rocksalt magnesium oxide, magnesium-site manganese (Mn_Mg), charge 0, spin 5/2, about Oh symmetry, nucleus: Mn with 6 O at 2.16 Å, part of the defect and with the most spin; r2SCAN on HSE06 geometries (remark: transition-metal guests' couplings missed their lab check; the orbital term is left out, and may be large); ⁵⁵Mn Fermi contact parameter: -127 MHz; dipolar part T of the ⁵⁵Mn hyperfine interaction (A∥ = a_iso + 2T): 0.00 MHz
hexagonal gallium nitride, pair made of gallium-site aluminum and gallium-site manganese (Al_Ga–Mn_Ga), charge -1, spin 5/2, about C1 symmetry, nucleus: Mn with 4 N at 2.07 to 2.08 Å, part of the defect and with the most spin; PBEsol on HSE06 geometries (remark: transition-metal guests' couplings missed their lab check; the orbital term is left out, and may be large); ⁵⁵Mn Fermi contact parameter: -86.1 MHz; dipolar part T of the ⁵⁵Mn hyperfine interaction (A∥ = a_iso + 2T): 0.42 MHz